We ran PBE0-D3(BJ)//ωB97X-D3(BJ) on the gas-phase ion-pair formation e⁻ + Zr(OMe)4(OH2) → Zr(OMe)4⁻ + H2O⁺ + e⁻ (remark: not checked against measurements) and found that its thermochemical threshold at 0 K is 13.24 eV.
We ran harmonic transition-state theory on optB88-vdW//rev-vdW-DF2 on the bond scission of adsorbed CH₃O that gives HCHO* and H* on copper (111) (remark: the same calculation in rev-vdW-DF2 missed its lab check on barriers) and found that its log10 of the forward rate constant in s⁻¹ at 200 °C is 1.2, its log10 of the forward rate constant in s⁻¹ at 300 °C is 3.3, its log10 of the forward rate constant in s⁻¹ at 400 °C is 4.9 and its log10 of the site-normalized backward rate constant in s⁻¹ at unit coverages, 300 °C is 11.0.
We ran ωB97M-V//ωB97X-D3(BJ) on the gas-phase dissociation GaMe2(NCO)⁻ → GaMe(NCO)⁻ + CH3 (remark: not checked against measurements) and found that its dissociation energy at 0 K is 1.76 eV.
When Sc-doped AlN in the planar-constrained layered hexagonal phase (16.7% cation substitution, dopants sequentially filling neighboring (0001) planes) (Al₄₀Sc₈N₄₈ supercell, zero stress) is calculated with HSE06 on r2SCAN+rVV10 geometries (remark: not checked against measurements), the energy referenced to the wurtzite polymorph is 141.1 meV per formula unit.
We ran DFT-LDA on Se-doped wurtzite ZnO (8.33% anion substitution) (Zn₄₈O₄₄Se₄ supercell, cell relaxed to zero stress, no domain walls) (remark: the same calculation in r2SCAN+rVV10 missed its lab check) and found that its piezoelectric charge constant d33 is 11.3 pm/V, its piezoelectric charge constant d31 is -5.8 pm/V, its piezoelectric charge constant d15 is -13.4 pm/V and its d33,f with in-plane substrate clamping, along c is 5.64 pm/V.
We ran RPBE + harmonic transition-state theory on rescaled r2SCAN geometries and vibrations on Fᵢ diffusion in ScAl (space group Pm3̄m, No. 221) (p(F₂) = 1 bar, dilute-solution approximation, compound formation neglected) (remark: not checked against measurements; beyond the dilute limit, so only a formal value) and found that its base-10 logarithm of the permeability in atoms per meter per second at 100 °C is 40.5, its base-10 logarithm of the permeability in atoms per meter per second at 400 °C is 30.6 and its base-10 logarithm of the permeability in atoms per meter per second at 800 °C is 26.1.
We ran HSE06 on r2SCAN+rVV10 geometries on neodymium-doped tetragonal HfO₂ (space group P42/nmc) with Nd on 6.25% of its cation sites and compensating vacancies on 1.56% of its O sites (εxx = εyy = -2% referred to the polar phase's (111) plane, this phase's own lowest-energy orientation, one SQS realization, Hf₃₀Nd₂O₆₃) (remark: not checked against measurements; the tetragonal cell is distorted, and is tetragonal only on average; 4f levels left out) and found that its calculated band gap Eg (counting any defect levels) is 5.8 eV.
We ran DD-PBE0 on HSE06 geometries on an Al–N defect pair (AlHf–NO) in monoclinic hafnium oxide (space group P2₁/c, No. 14) (charge +3, spin 1/2, on the O site with 3 Hf at a mean 2.08 Å, about C1 symmetry, nucleus: Hf with 7 O at 2.05 to 2.29 Å, 3.21 Å from the atom with the most spin) (remark: the isotropic part lacks core polarization) and found that its A_iso(¹⁷⁷Hf) is 27.8 MHz and its axial part (A∥ − A_iso)/2 of the ¹⁷⁷Hf hyperfine tensor is 3.00 MHz.
When SiH₃ adsorbed on α-cristobalite SiO₂(101) with 4.9 × 10¹⁴ single silanols per cm² (not dissociated, surface concentration 0.61E14 cm-2) is calculated with HSE06-D3//r2SCAN+rVV10 (remark: the same calculation in r2SCAN+rVV10 missed its lab check), the binding energy to the surface (negative if bound) is -0.28 eV.
We ran r2SCAN on r2SCAN+rVV10 geometries on an F atom (bonded to Si, and to Ti of the surface; one of 2 alike) of intact adsorbed SiF4 on clean C54-TiSi₂(001) (areal coverage of 0.64 per square nanometer) (remark: the thin slab distorts; the surface is metastable, as it has a lower form; a bond of the surface opens) and found that its ground-state Bader charge of F is -0.83 e, its Bader atomic charge q(F) in the core-hole final state, hole charge counted is -0.08 e and its change in adsorbate Bader electron population from the ground state to the core-hole state (overestimates electron transfer) is 0.61.
When HBr* on rutile SnO₂(110) fluorinated with 4.7 on-top and 4.7 bridging F per nm² (not dissociated, surface concentration 0.78E14 cm-2) is calculated with HSE06-D3//r2SCAN+rVV10 (remark: not checked against measurements; depends on the slab's thickness), the binding energy to the surface (negative if bound) is -0.35 eV.
When an In atom (neighbours O at 2.07, 2.07, 2.10 and 2.16 Å; nearest metal In at 3.09 Å; 2.15 Å from the defect) at an O vacancy (charge +1; the missing O was bonded to 2 In and 1 Zn; nearest metals In at 2.0 Å, Zn at 2.1 Å, In at 2.2 Å, Ga at 3.5 Å and In at 3.5 Å) in amorphous In-Ga-Zn-O (In:Ga:Zn = 4:2:3) is calculated with r2SCAN meta-GGA (remark: a learned potential made the glass; it may ionize in a larger cell; this form is never the stable one in HSE06), the s-channel spin population in the atom's projector augmented-wave sphere is 0.035 electrons, the p contribution to the atom's net spin in its projector augmented-wave (PAW) sphere is 0.018 electrons and the on-site d spin population (PAW sphere) is 0.006 electrons.